DFT results

Within rev-vdW-DF2//r2SCAN+rVV10, the removal of one surface atom as MgF2(g) on hydroxylated MgO(111) with 13.1 bridging OH/nm², plus 2.2 adsorbed HF/nm² (0.92 nm² cell) (remark: not checked against measurements; a rebuilt layer, which a real surface needn't reach; an upper bound) is found to have a removal energy (at the easiest site found, with any ligands taken from the surface) of 6.22 eV.
the α-quartz SiO2(0001) surface bearing 9.7 geminal silanols per nm², with 6.3 OH per nm² then replaced by F (1.44 nm² cell) was studied in r2SCAN+rVV10, where its mean Bader charge before the modification (surface Si bonded to 1 F of the added atoms) equals 3.35 e, its mean Bader charge after the modification (surface Si bonded to 1 F of the added atoms) equals 3.36 e, its mean length of the intact back bonds to O before the modification (surface Si bonded to 1 F of the added atoms) equals 1.620 Å and its mean length of the intact back bonds to O after the modification (surface Si bonded to 1 F of the added atoms) equals 1.612 Å.
Within rev-vdW-DF2, MoCp(CO)(NO) adsorbed on Mo(110) precovered with 11.4 O per nm² (1.75 nm² cell) (remark: the layer rearranges into a higher form than its reference, and a lower one may exist; the layer has a lower arrangement that the search missed) is found to have a C-O bond length within the adsorbate of 1.26 Å, a Mo-N bond length within the adsorbate of 2.10 Å and a N-O bond length within the adsorbate of 1.41 Å.
Sn2Ir (space group Fm-3m) (r2SCAN structure) was studied in LAK + Boltzmann transport with a constant mean free path (remark: the same calculation in r2SCAN missed its lab check), where its apparent carrier density from the size of the mean Hall coefficient at 295 K equals 1.69 ×10²² cm⁻³ and its Hall mobility at 295 K per nm of mean free path equals 2.94 cm²/(V s).
Within r²SCAN, near-interface oxygen vacancy in a-HfO2/a-Al2O3 (5.0 Å into the amorphous Al2O3 from interface 1, total charge +2, reaction: H in the O vacancy + H on a nearby anion → the vacancy + H2) (remark: one path at one site in one model; not checked against measurements) is found to have a forward barrier of 1.18 eV, a reverse barrier of 0.30 eV and a reaction energy (final less initial state) of 0.88 eV.
CaCu5-type LaCu5 (space group P6/mmm) ((0001) top surface, current along [11-20], single crystal with fully diffuse surfaces) was studied in r2SCAN + a Boltzmann size-effect model (remark: not checked against measurements; its bulk resistivity comes from a calculation that missed its lab check; the phonons aren't converged), where its thin-film resistivity at 295 K (5 nm thick) equals 44.7 μΩ cm, its thin-film resistivity at 295 K (10 nm thick) equals 39.3 μΩ cm and its thin-film resistivity at 295 K (20 nm thick) equals 36.4 μΩ cm.
An In atom (bonded to 5 O; 3.02 Å from the defect) at interstitial H (charge -1; as a hydroxyl; nearest metals Zn at 2.4 Å, Ga at 2.5 Å, Zn at 2.6 Å, In at 2.8 Å and In at 3.0 Å) in amorphous In-Ga-Zn oxide (In:Ga:Zn = 5:1:6) was studied in r²SCAN (remark: not checked against measurements; a learned potential made the glass; it may ionize in a larger cell; metals trap two of the electrons, and in HSE06 such forms are almost never as stable as charge +1; without the cell's charged background, about 0.2 eV higher per unit of positive charge; with the core hole its sign may differ), where its initial-state In 1s binding-energy shift (relative to its element's mean in the defect-free film) equals 0.13 eV and its initial-state In 1s binding-energy shift (relative to the same atom without the defect) equals 0.16 eV.
Within r²SCAN, an iodine interstitial in W (space group Im-3m) (most stable site, I next to 9 W, host W displaced off the lattice sites) is found to have a Bader charge of I of -0.60 e and a Bader volume of I of 17.7 Å³.
A Si atom (bonded to 4 O at 1.60 to 1.64 Å; 2.4 Å into the amorphous SiO2 from the SiO2/HfO2 interface nearest the channel's lower face) in a stack of HfO2/nitrided SiO2 on Si(001) was studied in HSE (remark: one small model of the interface), where its intrinsic-atomic-orbital (IAO) charge of Si (ground state) equals 1.80 e.
Within ωB97M-V/SMD//B3LYP-D4, the aqueous cleavage of the Si-O bond of Si(OPO(OH)2)(OSiH3)2-OSiH3 (a cluster model of SiO2) by HF with H3O⁺ (3 further explicit waters, etchant at 1 mol/L, its parts already together, associative path) (remark: this method missed its lab check; the change with temperature is unreliable) is found to have a Gibbs energy barrier at 80 °C (largest rise from the reactants or any minimum reached first) of 58.1 kJ/mol and a log10 of the Eyring rate per bond in s⁻¹ (80 °C, 1 mol/L of preassociated etchant) of 4.3.
gaseous Ga(CF3)2⁺ (cation of: bis(trifluoromethyl)gallium) was studied in ωB97M-V//ωB97X-D3(BJ), where its ground-state spin multiplicity equals 1.
Ti solute atom at an Ru lattice site, coherent TB on (10-12), in Ru (space group P63/mmc) was studied in RPBE on r2SCAN geometries (remark: not checked against measurements), where its segregation energy (on the tighter site in the fault plane, negative if bound) equals -0.154 eV and its segregation energy (on the lowest site near the fault, negative if bound) equals -0.376 eV.
the gas-phase oxidative addition Rh(acac)(cod) + SiH4 → RhH(SiH3)(acac)(cod) (acac: acetylacetonate, cod: 1,5-cyclooctadiene) was studied in PBE0-D3(BJ)//ωB97X-D3(BJ) (remark: the same calculation in ωB97M-V missed its lab check on activation energies), where its activation enthalpy at 298 K (from separated reactants, singlet path) equals 25.2 kJ/mol.
Interstitial Pd in TiN (space group Fm-3m) was studied in RPBE on r2SCAN geometries (remark: not checked against measurements), where its solution energy (against bulk Pd) equals 9.58 eV.
Within transition-state theory on ωB97M-V//r2SCAN+rVV10, dicarbonyl(cyclopentadienyl)cobalt adsorbed on amorphous Si3N4 with 4.3×10¹⁴ cm⁻² NH2 and 4.3×10¹⁴ cm⁻² NH (1.16 nm² cell, gas at 10 Pa) (remark: not checked against measurements; one patch of a glass that a learned potential made; the slab has a lower form) is found to have a log10 of the equilibrium fractional coverage by the intact molecule, ignoring reactions (250 °C) of -6.4.
gaseous RuO(chd)(CO)2 (chd: 1,3-cyclohexadiene) was studied in r2SCAN-D4//ωB97X-D3(BJ) (remark: a species has a lower, rearranged form), where its energy of the triplet relative to the singlet equals 51.7 kJ/mol.
a Ga dangling bond with two As and one O back-bond near the Al2O3/cation-terminated In0.5Ga0.5As(001) interface (0.3 Å into the In0.5Ga0.5As from interface 2, the lower cation-terminated (001) face of In0.5Ga0.5As against Al2O3) was studied in TASK (remark: one site in one model; its depth differs with its charge; the same calculation in HSE06 failed its lab check on Si and SiC), where its effective correlation energy U (charge 0) equals -0.04 eV.
the gas-phase dissociation Hf(iPr)Cl3⁻ → HfCl3⁻ + iPr was studied in ωB97M-V//ωB97X-D3(BJ) (remark: not checked against measurements), where its dissociation energy at 0 K equals 2.48 eV.
Within HSE06 on r2SCAN geometries, an O atom (bonded to 2 Ga and 2 Zn at 1.88 to 2.05 Å) in amorphous mixed oxide of indium, gallium and zinc in the atomic proportions 1:3:6 (defect-free, quenched sample 4) (remark: such values missed their lab check; a learned potential made the glass) is found to have a quadrupole coupling C_Q of ¹⁷O of 2.62 MHz.
Sc at the Al/TiN coincidence phase boundary with (111) planes facing each other and Ti-terminated TiN (substituting on the most compressed Al site, one solute atom per 0.90 nm², matched at 13:12 surface cells, rotated by 16.1°, TiN strained by -1.7% and -1.7%) was studied in r²SCAN (remark: not checked against measurements; an idealized interface, with no sites tried inside the TiN), where its segregation energy from a substitutional site in bulk Al (negative if bound) equals -0.09 eV.
An O atom (bonded to 3 In and 1 Zn; 3.71 Å from the defect) at interstitial H (charge +1; as a hydroxyl; nearest metals Zn at 2.3 Å, Zn at 2.3 Å, Zn at 2.7 Å, Zn at 2.7 Å and Ga at 2.8 Å) in amorphous mixed oxide of indium, gallium and zinc in the atomic proportions 2:1:3 was studied in LAK on r2SCAN geometries (remark: such values missed their lab check; a learned potential made the glass), where its quadrupole coupling C_Q of ¹⁷O equals 3.48 MHz.
Al_ad on Al/Li-terminated L1_2-Al3Li(111) (top atoms shifted to the lowest form found in the cut's own cell) was studied in r2SCAN + transition-state theory with r2SCAN vibrations (remark: this method missed its lab check on pure metals' adatoms; its lowest form is Al on Li's site plus Li adatom; this form of the face wouldn't be stable in equilibrium), where its log10 of the defect's own diffusion coefficient in cm²/s at 300 °C (along [10-1]) equals -12.1, its log10 of the surface mass-transport diffusivity δD in cm³/s at 100 °C (along [10-1], stoichiometric crystal) equals -30.0, its log10 of the surface mass-transport diffusivity δD in cm³/s at 300 °C (along [10-1], stoichiometric crystal) equals -22.9 and its log10 of the surface mass-transport diffusivity δD in cm³/s at 400 °C (along [10-1], stoichiometric crystal) equals -20.9.
Within r2SCAN-D4//ωB97X-D3(BJ), the dissociation of gaseous HfF3(NH2) into HfF3 and NH2 (remark: not checked against measurements) is found to have a bond dissociation energy at 0 K of 4.46 eV.
the elementary step C2H5* + O* → C2H4* + OH* on Ni(111) was studied in rev-vdW-DF2 (remark: this method missed its lab check), where its activation barrier from the separately adsorbed reactants equals 0.94 eV.